crystal; space group; case; functional; remark; result
amorphous In-Ga-Zn-O (In:Ga:Zn = 1:4:1); -; "Zn atom (neighbours O at 1.88, 1.93, 2.04 and 2.09 Å; nearest metal Ga at 2.93 Å; 2.67 Å from the defect) at an O vacancy (charge +2; the missing O was bonded to 2 Ga and 1 Zn; nearest metals Ga at 2.0 Å, Ga at 2.3 Å, Ga at 2.6 Å, Zn at 2.7 Å and In at 3.4 Å)"; LAK on r2SCAN geometries; "such values missed their lab check; a learned potential made the glass; includes a lasting rearrangement of the glass"; "⁶⁷Zn NMR quadrupolar coupling parameter C_Q 27.4 MHz; ηQ 0.80"
ordered Hf0.5Zr0.5O2; Pc, #7; tungsten-scandium pair (WHf–ScHf), polar orthorhombic phase, Hf and Zr in alternate (001) planes, charge 0, spin 1/2, about C1 symmetry, nucleus: O with 1 W at 1.94 Å, 1 Hf at 2.23 Å and 1 Zr at 2.23 Å, 1.94 Å from the atom with the most spin; hybrid DFT (HSE06); -; "¹⁷O HFC principal value Aii (lowest in magnitude) 7.99 MHz; ¹⁷O A-tensor eigenvalue of intermediate magnitude 10.3 MHz; ¹⁷O A-tensor eigenvalue of largest magnitude -18.2 MHz; core spin-polarisation contribution to A_iso(¹⁷O) 4.90 MHz"